crystal	case	method	remark	molecular ΔE_ads (negative for binding) [eV]
amorphous SiO2 film surface with an areal OH density of 4.1/nm²	CF3C2H4SH adsorbed, 1.45 nm² of surface per supercell	ωB97M-V//r2SCAN+rVV10	not checked against measurements; one patch of a glass that a learned potential made; the slab has a lower form	-0.84